PBE0-D3(BJ) on r2SCAN+rVV10 geometries predicts that the reaction Ge-Se + CH3OH → Ge-OCH3 + H-Se of one molecule with one Ge-Se bond in vitreous GeSe (attack on Ge bonded to 3 Se and 1 Ge at one representative 2.42 Å bond, leaving Se bonded to 2 Ge, 93° bond angle at that Se) (remark: a learned potential made the glass) has a calculated band gap at Γ of the host cell before the molecule is added of 1.92 eV, a calculated E_g(Γ) of the cell in the reactant complex of 1.97 eV and a calculated cell bandgap at the Γ point after the reaction of 1.81 eV.
PBE0-D3(BJ) on r2SCAN+rVV10 geometries predicts that the reaction Si-O + NH3 → Si-NH2 + H-O of one molecule with one Si-O bond in amorphous SiOₓ with x = 1.5 (modelled as Si44O66) (at one 1.63 Å bond picked for a low transition state, with the attacked Si bonded to 3 O and 1 Si, and the leaving O to 2 Si at an angle of 157° to the bond) (remark: the glass is a bond-switching model; the highest of 2 saddles; a higher saddle may lie on the way) has a calculated supercell bandgap at the Γ point in the transition state of 4.56 eV.
PBE0-D3(BJ) on r2SCAN+rVV10 geometries gives the reaction S-S + HBr → S-Br + H-S of one molecule with one S-S bond in vitreous GeS2 (at one 2.06 Å bond picked for a low transition state, with the attacked S bonded to 1 S and 1 Ge, and the leaving S to 2 S at an angle of 107° to the bond) (remark: a learned potential made the glass; the highest of 3 saddles; a higher saddle may lie on the way) a calculated supercell bandgap at the Γ point in the transition state of 3.16 eV.
r2SCAN+rVV10 predicts that the reaction Nb-O + CH3OH → Nb-OCH3 + H-O of one molecule with one Nb-O bond in vitreous Nb2O5 (for one 1.8 Å Nb–O bond selected for low product energy, attacked Nb coordinated by 5 O, leaving O by 2 Nb, Nb–O–Nb angle 142°) (remark: a learned potential made the glass; the attacked bond doesn't fully break) has a calculated supercell bandgap at the Γ point in the transition state of 3.05 eV and a calculated cell bandgap at the Γ point after the reaction of 3.12 eV.